Pd₁₉Ge₁₂ (space group No. 5) by r2SCAN → average Bader volume of Pd 16.6 Å3, average Bader volume of Ge 14.6 Å3